DFT results

Crystal & Case & Functional & Remark & Result \\
\hline
Si52N56H16 supercell representing Si-rich amorphous SiN:H with 13 at% H & reaction Si-Si + H2 → Si-H + H-Si of one molecule with one Si-Si bond, low-product site with a 2.37 Å Si–Si bond, target Si bound to 3 N and 1 Si, leaving Si bound to 3 N and 1 Si inclined at 98°, 98° and 117° to the bond & transition-state theory on r2SCAN+rVV10 & not checked against measurements; the glass is a bond-switching model; may be several orders of magnitude too high; the highest of 2 saddles; no tunnelling or back reaction & log10 of the rate constant in s⁻¹ from the pre-reaction complex at 25 °C -44.1; log10 of the number of reactions per bond per second at 25 °C when equilibrated with the gas at 1 bar -48.7 \\
outward diffusion of O at the Co/Si-terminated CoSi2(110) surface & the most weakly bound atom of an adsorbed layer of 4.9 O atoms/nm² (4 per cell), with the others left on the surface, from its most stable site up to 2.15 Å deep to that on the surface & rev-vdW-DF2 + harmonic transition-state theory & not checked against measurements; a whole plane shifted sideways, so it may depend on the slab's size & decimal logarithm of the rate constant k in reciprocal seconds at 200 °C 7.1; decimal logarithm of the rate constant k in reciprocal seconds at 300 °C 8.1; decimal logarithm of the rate constant k in reciprocal seconds at 400 °C 8.9 \\
a-SiO_x with x = 1.75 (simulation cell: Si40O70) & reaction Si-O + H2 → Si-H + H-O of one molecule with one Si-O bond, a single typical 1.61 Å bond between the attacked Si (bound to 4 O) and the leaving O (bound to 2 Si, bond angle 123°) & transition-state theory on r2SCAN+rVV10 & not checked against measurements; the glass is a bond-switching model; may be several orders of magnitude too high; the highest of 2 saddles; no tunnelling or back reaction & log10 of the rate constant in s⁻¹ from the pre-reaction complex at 25 °C -38.5; log10 of the number of reactions per bond per second at 25 °C when equilibrated with the gas at 1 bar -41.0 \\
fluorine in-diffusion at Pd(111) & the most weakly bound atom of an adsorbed layer of 5.0 F atoms/nm² (3 per cell), with the others left on the surface, from its most stable site on the surface to that 2.15 to 4.3 Å deep & r2SCAN+rVV10 + harmonic transition-state theory on rescaled rev-vdW-DF2 geometries and vibrations & not checked against measurements; the saddle leads to a state with a displaced host atom & decimal logarithm of the rate constant k in reciprocal seconds at 200 °C -22.6; decimal logarithm of the rate constant k in reciprocal seconds at 300 °C -16.5; decimal logarithm of the rate constant k in reciprocal seconds at 400 °C -12.2 \\
amorphous La2Si2O7 & reaction La-O + H2S → La-SH + H-O of one molecule with one La-O bond, at one 2.43 Å bond picked as typical, with the attacked La bonded to 6 O, and the leaving O to 1 Si and 2 La at angles of 116° and 136° to the bond & transition-state theory on r2SCAN+rVV10 & not checked against measurements; a learned potential made the glass; other bonds change too; may be several orders of magnitude too high; the search is unsure in glasses with a metal; rough, as the saddle's unstable mode wasn't resolved; the attacked bond doesn't fully break; a higher saddle may lie on the way; no tunnelling or back reaction & log10 of the rate constant in s⁻¹ from the pre-reaction complex at 25 °C 2.2; log10 of the number of reactions per bond per second at 25 °C when equilibrated with the gas at 1 bar -20.3 \\
outward diffusion of N at the stepped Mo(321) surface & the most weakly bound atom of an adsorbed layer of 10.8 N atoms/nm² (6 per cell), with the others left on the surface, from its most stable site up to 2.15 Å deep to that on the surface & BEEF-vdW + harmonic transition-state theory on rescaled rev-vdW-DF2 geometries and vibrations & not checked against measurements; metastable, as a structure with another adatom moved lies lower; a whole plane shifted sideways, so it may depend on the slab's size & decimal logarithm of the rate constant k in reciprocal seconds at 200 °C -0.1; decimal logarithm of the rate constant k in reciprocal seconds at 300 °C 2.2; decimal logarithm of the rate constant k in reciprocal seconds at 400 °C 3.9 \\
inward diffusion of O at the N-terminated ε-TaN(10-11) surface & the most weakly bound atom of an adsorbed layer of 9.5 O atoms/nm² (8 per cell), with the others left on the surface, from its most stable site on the surface to that up to 2.15 Å deep & r2SCAN+rVV10 + harmonic transition-state theory on rescaled rev-vdW-DF2 geometries and vibrations & not checked against measurements; the layer reconstructs the surface, and other reconstructions may be lower; metastable, as a structure with a displaced host atom lies lower; the highest saddle may be that of a move along the surface; the saddle leads to a state with a displaced host atom & decimal logarithm of the rate constant k in reciprocal seconds at 200 °C -12.5; decimal logarithm of the rate constant k in reciprocal seconds at 300 °C -8.0; decimal logarithm of the rate constant k in reciprocal seconds at 400 °C -4.8 \\
amorphous CaMgSi2O6 network & reaction Ca-O + H2 → Ca-H + H-O of one molecule with one Ca-O bond, at one 2.45 Å bond picked for a low product, with the attacked Ca bonded to 5 O, and the leaving O to 1 Si, 1 Mg and 1 Ca at angles of 98° and 137° to the bond & transition-state theory on r2SCAN+rVV10 & not checked against measurements; a learned potential made the glass; other bonds change too; may be several orders of magnitude too high; the search is unsure in glasses with a metal; includes the molecule's move from another atom, where it may react more easily; no tunnelling or back reaction & log10 of the rate constant in s⁻¹ from the pre-reaction complex at 25 °C -4.3 \\
amorphous As2Se3 network & reaction Se-Se + HF → Se-F + H-Se of one molecule with one Se-Se bond, at one typical 2.37 Å bond, attacked Se bonded to 1 Se and 1 As, leaving Se bonded to 1 Se and 1 As at 90° to the bond & transition-state theory on r2SCAN+rVV10 & not checked against measurements; a learned potential made the glass; other bonds change too; may be several orders of magnitude too high; no tunnelling or back reaction & log10 of the rate constant in s⁻¹ from the pre-reaction complex at 25 °C -19.4; log10 of the number of reactions per bond per second at 25 °C when equilibrated with the gas at 1 bar -21.0 \\
amorphous SiO2 of low density & reaction Si-O + NH3 → Si-NH2 + H-O of one molecule with one Si-O bond, at one 1.63 Å bond picked for a low transition state and for a low product, with the attacked Si bonded to 4 O, and the leaving O to 2 Si at an angle of 160° to the bond & transition-state theory on r2SCAN+rVV10 & not checked against measurements; the glass is a bond-switching model; may be several orders of magnitude too high; no tunnelling or back reaction & log10 of the rate constant in s⁻¹ from the pre-reaction complex at 25 °C -10.1; log10 of the number of reactions per bond per second at 25 °C when equilibrated with the gas at 1 bar -10.1 \\
O migration toward the Co/Si-terminated (100) face of CoSi from just beneath it & 4 O* per cell, areal density 5.1 nm⁻², weakest-binding O emerging from its minimum-energy site ≤ 2.15 Å deep to its minimum-energy surface site, other O* staying adsorbed & RPBE + harmonic transition-state theory on rescaled rev-vdW-DF2 geometries and vibrations & not checked against measurements; rough, as the saddle is mainly a motion of other atoms; the saddle leads to a state with another adatom moved & decimal logarithm of the rate constant k in reciprocal seconds at 200 °C 11.7; decimal logarithm of the rate constant k in reciprocal seconds at 300 °C 12.0; decimal logarithm of the rate constant k in reciprocal seconds at 400 °C 12.1 \\
P ingress at the Si-terminated (112) face of MoSi2 (tetragonal) & P coverage 1.2 atoms/nm², from the most stable surface site to the most stable subsurface site up to 2.15 Å deep & BEEF-vdW + harmonic transition-state theory on rescaled rev-vdW-DF2 geometries and vibrations & not checked against measurements; the saddle leads to a state with a displaced host atom & decimal logarithm of the rate constant k in reciprocal seconds at 200 °C -35.3; decimal logarithm of the rate constant k in reciprocal seconds at 300 °C -26.9; decimal logarithm of the rate constant k in reciprocal seconds at 400 °C -21.0 \\
B diffusion toward the surface at the Si-terminated (011) face of RhSi in the MnP-type structure & axes b < a < c, 1.3 B atoms/nm², from its most stable site up to 2.15 Å deep to that on the surface & r2SCAN+rVV10 + harmonic transition-state theory on rescaled rev-vdW-DF2 geometries and vibrations & not checked against measurements; metastable, as a structure with a displaced host atom lies lower & decimal logarithm of the rate constant k in reciprocal seconds at 200 °C 5.1; decimal logarithm of the rate constant k in reciprocal seconds at 300 °C 6.5; decimal logarithm of the rate constant k in reciprocal seconds at 400 °C 7.4 \\
N migration (outward) at ZrSi2(021) (Si termination) & b > a > c, N adlayer at 9.8 atoms nm⁻², 6 per cell, its weakest-bound atom from the most stable site 2.58–5.16 Å deep to the most stable site no deeper than 2.58 Å, other adatoms left on the surface & rev-vdW-DF2 + harmonic transition-state theory & not checked against measurements; the layer reconstructs the surface, and other reconstructions may be lower & decimal logarithm of the rate constant k in reciprocal seconds at 200 °C 7.6; decimal logarithm of the rate constant k in reciprocal seconds at 300 °C 8.5; decimal logarithm of the rate constant k in reciprocal seconds at 400 °C 9.2 \\
amorphous SrTiO3 network & reaction Ti-O + NH3 → Ti-NH2 + H-O of one molecule with one Ti-O bond, at one 1.98 Å bond picked for a low transition state and for a low product, with the attacked Ti bonded to 5 O, and the leaving O to 3 Ti and 1 Sr at angles of 96°, 107° and 156° to the bond & transition-state theory on r2SCAN+rVV10 & not checked against measurements; a learned potential made the glass; other bonds change too; the search is unsure in glasses with a metal; the attacked bond doesn't fully break; no tunnelling or back reaction & log10 of the rate constant in s⁻¹ from the pre-reaction complex at 400 °C 12.8; log10 of the number of reactions per bond per second at 400 °C when equilibrated with the gas at 1 bar 3.6; log10 of the rate constant in s⁻¹ from the pre-reaction complex at 900 °C 13.1; log10 of the number of reactions per bond per second at 900 °C when equilibrated with the gas at 1 bar 4.0 \\
inward diffusion of S at the Sc-terminated ScSi(010) surface & axes c < a < b, 1.7 S atoms/nm², from its most stable site on the surface to that up to 2.15 Å deep & BEEF-vdW + harmonic transition-state theory on rescaled rev-vdW-DF2 geometries and vibrations & not checked against measurements; run without spin, though it may be magnetic; a whole plane shifted sideways, so it may depend on the slab's size; a lower route may have been missed; the saddle leads to a state with a displaced host atom & decimal logarithm of the rate constant k in reciprocal seconds at 200 °C -31.1; decimal logarithm of the rate constant k in reciprocal seconds at 300 °C -23.6; decimal logarithm of the rate constant k in reciprocal seconds at 400 °C -18.3 \\
N ingress at the Al-terminated (110) face of Al3Ta & 1.4 N atoms/nm², from the lowest-energy site within 2.15 Å below the surface to the lowest-energy site at a depth of 2.15–5 Å & BEEF-vdW + harmonic transition-state theory on rescaled rev-vdW-DF2 geometries and vibrations & not checked against measurements & decimal logarithm of the rate constant k in reciprocal seconds at 200 °C 0.2; decimal logarithm of the rate constant k in reciprocal seconds at 300 °C 2.4; decimal logarithm of the rate constant k in reciprocal seconds at 400 °C 3.9 \\
phosphorus in-diffusion at Ru(10-11) & P coverage 1.5 nm⁻², inward, lowest-energy surface site → lowest-energy site at 2.15–4.3 Å depth & r2SCAN+rVV10 + harmonic transition-state theory on rescaled rev-vdW-DF2 geometries and vibrations & not checked against measurements; the saddle leads to a state with a displaced host atom & decimal logarithm of the rate constant k in reciprocal seconds at 200 °C -52.1; decimal logarithm of the rate constant k in reciprocal seconds at 300 °C -40.8; decimal logarithm of the rate constant k in reciprocal seconds at 400 °C -32.9 \\
N ingress at the Al-terminated (110) face of Al3Ti & N coverage 1.4 atoms/nm², from the most stable surface site to the most stable subsurface site up to 2.15 Å deep & BEEF-vdW + harmonic transition-state theory on rescaled rev-vdW-DF2 geometries and vibrations & not checked against measurements & decimal logarithm of the rate constant k in reciprocal seconds at 200 °C 1.0; decimal logarithm of the rate constant k in reciprocal seconds at 300 °C 3.1; decimal logarithm of the rate constant k in reciprocal seconds at 400 °C 4.6 \\
oxygen in-diffusion at Pt(111) & 4.2 O/nm² (2/cell), weakest-bound adatom, surface → subsurface (≤ 2.15 Å deep), most stable site of each, rest on the surface & r2SCAN+rVV10 + harmonic transition-state theory on rescaled rev-vdW-DF2 geometries and vibrations & not checked against measurements & decimal logarithm of the rate constant k in reciprocal seconds at 200 °C -3.8; decimal logarithm of the rate constant k in reciprocal seconds at 300 °C -0.9; decimal logarithm of the rate constant k in reciprocal seconds at 400 °C 1.1 \\
P out-diffusion at the Si-terminated C54-TiSi2(111) surface & Miller indices for a < b < c, phosphorus at 1.5 atoms/nm², subsurface-to-surface, from the lowest-energy site 0–2.15 Å deep to the lowest-energy surface site & RPBE + harmonic transition-state theory on rescaled rev-vdW-DF2 geometries and vibrations & not checked against measurements; the clean surface is partly reconstructed; a host atom moved far off its site; metastable, as a structure with a displaced host atom lies over 1 eV lower; the saddle leads to a state with a displaced host atom & decimal logarithm of the rate constant k in reciprocal seconds at 200 °C 6.0; decimal logarithm of the rate constant k in reciprocal seconds at 300 °C 7.2; decimal logarithm of the rate constant k in reciprocal seconds at 400 °C 8.0 \\
organosilicate glass (SiCOH) with one methyl group to three Si (modelled as Si30C10O55H30) & reaction Si-O + HBr → Si-Br + H-O of one molecule with one Si-O bond, at one 1.65 Å bond picked for a low transition state, with the attacked Si bonded to 3 O and 1 C, and the leaving O to 2 Si at an angle of 122° to the bond & transition-state theory on r2SCAN+rVV10 & not checked against measurements; the glass is a bond-switching model; may be several orders of magnitude too high; rough, as the saddle's unstable mode wasn't resolved; no tunnelling or back reaction & log10 of the rate constant in s⁻¹ from the pre-reaction complex at 25 °C -9.4; log10 of the number of reactions per bond per second at 25 °C when equilibrated with the gas at 1 bar -9.8 \\
diffusion of subsurface O toward the stepped Ir(211) surface & O coverage 5.5 nm⁻² (4 per cell), least strongly bound atom, lowest-energy site at depth 2.15–4.3 Å → lowest-energy subsurface site at depth ≤ 2.15 Å, others stay on the surface & rev-vdW-DF2 + harmonic transition-state theory & not checked against measurements & decimal logarithm of the rate constant k in reciprocal seconds at 200 °C -8.2; decimal logarithm of the rate constant k in reciprocal seconds at 300 °C -4.4; decimal logarithm of the rate constant k in reciprocal seconds at 400 °C -1.8 \\
outward diffusion of C at the Ti(0001) surface & 1.9 C atoms/nm², from its most stable site 2.15 to 4.3 Å deep to that up to 2.15 Å deep & r2SCAN+rVV10 + harmonic transition-state theory on rescaled rev-vdW-DF2 geometries and vibrations & the same calculation in rev-vdW-DF2 missed its lab check; magnetic, but relaxed without spin; a whole plane shifted sideways, so it may depend on the slab's size & decimal logarithm of the rate constant k in reciprocal seconds at 200 °C -6.7; decimal logarithm of the rate constant k in reciprocal seconds at 300 °C -3.2; decimal logarithm of the rate constant k in reciprocal seconds at 400 °C -0.8 \\
inward migration of boron at the stepped (211) surface of rhodium & 1.4 B atoms/nm², from the lowest-energy site within 2.15 Å below the surface to the lowest-energy site at a depth of 2.15–4.3 Å & rev-vdW-DF2 + harmonic transition-state theory & not checked against measurements & decimal logarithm of the rate constant k in reciprocal seconds at 200 °C -10.9; decimal logarithm of the rate constant k in reciprocal seconds at 300 °C -6.7; decimal logarithm of the rate constant k in reciprocal seconds at 400 °C -3.8 \\
outward O diffusion at the Ni-terminated (100) facet of δ-Ni2Si & axes b < a < c, 1.9 O atoms/nm², from its most stable site up to 2.15 Å deep to that on the surface & BEEF-vdW + harmonic transition-state theory on rescaled rev-vdW-DF2 geometries and vibrations & not checked against measurements; a whole plane shifted sideways, so it may depend on the slab's size & decimal logarithm of the rate constant k in reciprocal seconds at 200 °C 10.7; decimal logarithm of the rate constant k in reciprocal seconds at 300 °C 11.1; decimal logarithm of the rate constant k in reciprocal seconds at 400 °C 11.4 \\
SiOCN glass (H atomic fraction 11%, model stoichiometry Si40O40N18C10H14) & reaction Si-O + HBr → Si-Br + H-O of one molecule with one Si-O bond, for one representative 1.62 Å Si–O bond, attacked Si coordinated by 3 O and 1 N, leaving O by 2 Si, Si–O–Si angle 120° & transition-state theory on r2SCAN+rVV10 & not checked against measurements; the glass is a bond-switching model; may be several orders of magnitude too high; the highest of 2 saddles; the attacked bond doesn't fully break; the search may have missed a lower form; no tunnelling or back reaction & log10 of the rate constant in s⁻¹ from the pre-reaction complex at 25 °C -37.2; log10 of the number of reactions per bond per second at 25 °C when equilibrated with the gas at 1 bar -37.5 \\
inward diffusion of F at the Al-terminated NiAl(100) surface & the most weakly bound atom of an adsorbed layer of 4.5 F atoms/nm² (3 per cell), with the others left on the surface, from its most stable site up to 2.15 Å deep to that 2.15 to 4.3 Å deep & RPBE + harmonic transition-state theory on rescaled rev-vdW-DF2 geometries and vibrations & not checked against measurements; metastable, as a structure with another adatom moved lies lower & decimal logarithm of the rate constant k in reciprocal seconds at 200 °C 2.3; decimal logarithm of the rate constant k in reciprocal seconds at 300 °C 4.1; decimal logarithm of the rate constant k in reciprocal seconds at 400 °C 5.4 \\
amorphous Ga2O3 network & reaction Ga-O + H2 → Ga-H + H-O of one molecule with one Ga-O bond, single typical site: bond length 1.87 Å, Ga under attack with 4 O neighbors, departing O with 3 Ga neighbors and angles to the bond of 111° and 121° & transition-state theory on r2SCAN+rVV10 & not checked against measurements; a learned potential made the glass; other bonds change too; may be several orders of magnitude too high; the search is unsure in glasses with a metal; reducing the cations instead may be far more favourable; rough, as the saddle's unstable mode wasn't resolved; no tunnelling or back reaction & log10 of the rate constant in s⁻¹ from the pre-reaction complex at 25 °C -7.4; log10 of the number of reactions per bond per second at 25 °C when equilibrated with the gas at 1 bar -33.0 \\
O ingress at the Si-terminated (011) face of IrSi & in the b < a < c setting, the least strongly adsorbed atom of 10.2 O atoms/nm² (8 atoms/cell), the others still on the surface, from the most stable adsorbed site to the most stable site in the top 2.15 Å & r2SCAN+rVV10 + harmonic transition-state theory on rescaled rev-vdW-DF2 geometries and vibrations & not checked against measurements; the layer reconstructs the surface, and other reconstructions may be lower; a whole plane shifted sideways, so it may depend on the slab's size; the highest saddle may be that of a move along the surface; the saddle leads to a state with a displaced host atom & decimal logarithm of the rate constant k in reciprocal seconds at 200 °C -19.0; decimal logarithm of the rate constant k in reciprocal seconds at 300 °C -13.4; decimal logarithm of the rate constant k in reciprocal seconds at 400 °C -9.5 \\
inward diffusion of N at the Si/Ti-terminated Ti5Si3(0001) surface & 2.1 N atoms/nm², from its most stable site up to 2.15 Å deep to that 2.15 to 4.3 Å deep & r2SCAN+rVV10 + harmonic transition-state theory on rescaled rev-vdW-DF2 geometries and vibrations & not checked against measurements; the slab may have a lower magnetic state & decimal logarithm of the rate constant k in reciprocal seconds at 200 °C -25.2; decimal logarithm of the rate constant k in reciprocal seconds at 300 °C -18.5; decimal logarithm of the rate constant k in reciprocal seconds at 400 °C -13.8 \\
phosphosilicate glass with one P to eight Si (modelled as Si32P4O74) & reaction Si-O + H2S → Si-SH + H-O of one molecule with one Si-O bond, at one 1.61 Å bond picked as typical, with the attacked Si bonded to 4 O, and the leaving O to 2 Si at an angle of 158° to the bond & transition-state theory on r2SCAN+rVV10 & not checked against measurements; the glass is a bond-switching model; may be several orders of magnitude too high; no tunnelling or back reaction & log10 of the rate constant in s⁻¹ from the pre-reaction complex at 25 °C -31.3; log10 of the number of reactions per bond per second at 25 °C when equilibrated with the gas at 1 bar -36.1 \\